First-principles data

[ωB97M-V//ωB97X-D3(BJ)] gas-phase dissociation SiMe(CF3)⁻ → SiMe + CF3⁻ (remark: not checked against measurements): dissociation energy at 0 K = 2.68 eV